Computed values

| Compound | Case | Functional | Remark | Initial-state part of the S 2p3/2 shift (relative to S bonded to O and 2 Cl in gaseous SOCl2) [eV] |
|---|---|---|---|---|
| (111) face of silicon whose topmost atoms each carry a single hydrogen atom | S atom (in ClOS; bonded to O and Cl) of reacted SOCl2 (split into ClOS (on Si) and Cl (on Si)), θ = 0.87 nm⁻² | r2SCAN ΔSCF on r2SCAN+rVV10 geometries | not checked against measurements; other products may be lower | -2.96 |